First-principles data

Task: estimate the r²SCAN result for Mg2Zn2SiGeO8 (Cm).
Answer: alloy formation enthalpy from the C2/m parent compounds MgZnGeO4 and MgZnSiO4 0.729 meV/atom